At the DFT-PBEsol level, KAuO2 (space group Cmcm) (-1.5% biaxial strain in the (001) plane) shows a calculated smallest valence-to-conduction band gap at the same k-point of 1.953 eV.

According to SevenNet-l3i5 (machine-learned potential), LiLaOSe (space group No. 129) has a lowest Γ-point phonon frequency excluding acoustic modes (imaginary reported as negative) of 61.02 cm⁻¹.

At the r2SCAN+rVV10 level, Cd₂YPO₆ (space group No. 148) shows a cell volume per atom of 11.1 Å³ per atom.

At the DFT-HSE06 level, InGa5N6 (space group P3m1) shows a calculated smallest valence-to-conduction band gap at the same k-point of 1.890 eV.

According to DFT-HSE06, TaAl₂F₈ (tantalum aluminum fluoride) (space group No. 12) (remark: doubtful: a missing or small moment may come from starting with too little spin, or none) has a mean density of states in a window of roughly ±0.4 eV centred on EF of 0.233 states/eV per atom.

According to SevenNet-l3i5 (machine-learned potential), Ti₂BC (space group No. 38) has a max. Γ phonon freq. (computed cell) of 686.7 cm⁻¹.

At the TPSS level, Sn₂VSe₄Te₂ (space group No. 12) (remark: not the ground state) shows a net magnetization of 0.18 μB/atom.

At the DFT-PBEsol level, SrMg2As2 (space group I4/mmm) (remark: without LO-TO splitting) shows a highest Γ-point phonon frequency of 316 cm⁻¹.